Formula	Symmetry	Case	Method	Remark	Result
β-Ga2O3	C2/m	N_O-Zn_Ga associate, charge +2, spin 1, on the Ga site with 4 O at a mean 1.84 Å and the O site with 3 Ga at a mean 1.91 Å, about C1 symmetry, nucleus: Ga with 5 O at 1.89 to 2.05 Å, 3.05 Å from the atom with the most spin	r²SCAN on HSE06 geometries	the ground state is unsure	⁶⁹Ga nuclear quadrupole coupling eQV_zz/h 27.3 MHz; spin-up minus spin-down electron count in the atom's Voronoi cell 0.009 electrons
hexagonal GaN	-	F_N-Mn_Ga associate, charge -1, spin 5/2, about C1 symmetry, nucleus: Ga with 4 N at 1.91 to 1.96 Å, 3.19 Å from the atom with the most spin	DD-PBE0 on HSE06 geometries	-	⁶⁹Ga nuclear quadrupole coupling eQV_zz/h -9.28 MHz; spin-up minus spin-down electron count in the atom's Voronoi cell 0.008 electrons
InGaZnO4	P2/m	Li_Zn-F_i associate, Ga and Zn ordered in rows, charge -1, spin 1/2, about C1 symmetry, nucleus: Ga with 1 F at 1.87 Å and 5 O at 1.90 to 2.14 Å, 2.14 Å from the atom with the most spin	HSE06 hybrid DFT	-	⁶⁹Ga nuclear quadrupole coupling eQV_zz/h -25.7 MHz; quadrupolar asymmetry parameter η_Q 0.76; spin-up minus spin-down electron count in the atom's Voronoi cell -0.004 electrons; atomic s spin population ρ_s (PAW sphere) -0.002 electrons; PAW-sphere p spin population of the atom -0.003 electrons; d-projected spin magnetization within the atom's PAW sphere 0.001 electrons